{"formula": "GaAlSb2", "sg": "R3m", "case": "temperature: 300, mass of: Al, mass: 69.7", "xc": "Boltzmann equation in r2SCAN+rVV10, with Al's mass set to 69.7", "wave-like tunneling fraction of the lattice thermal conductivity at 300 K from the Boltzmann transport equation in r2SCAN with the mass of one element altered [%]": 0.19, "r2SCAN BTE 4ph share of heat-carrying phonon scattering at T = 300 K with mass substitution on one element [%]": 21.6, "κ-weighted median phonon MFP at 300 K with mass substitution on one element (Boltzmann transport, r2SCAN meta-GGA) [nm]": 751.7, "κL along a at 300 K (BTE, r2SCAN, one element's mass modified) [W/(m·K)]": 40.56, "κL along b at 300 K (r2SCAN, phonon BTE, modified mass for one element) [W/(m·K)]": 40.56, "κph ∥ c (300 K, phonon BTE, DFT-r2SCAN, modified mass for one element) [W/(m·K)]": 36.82}
{"formula": "orthorhombic Na2HgS2", "sg": "Pbca, No. 61", "xc": "r2SCAN+rVV10", "volume [Å^3/atom]": 24.0}
{"formula": "monoclinic Al2Ge2O7", "sg": "C2/c, No. 15", "xc": "DFT-HSE06", "calculated smallest valence-to-conduction band separation at the same k-point [eV]": 5.62}
{"formula": "AgCdAlTe3", "sg": "Cm", "xc": "strained cells' stresses (r2SCAN+rVV10)", "longitudinal elastic constant supplied to AMSET [GPa]": 67}